Compound & Space group & Method & Remark & ω_max(Γ) [cm^-1] \\
\hline
Mg2CuF8 & C2/m & SevenNet-0 (machine-learned potential) & without LO-TO splitting & 457 \\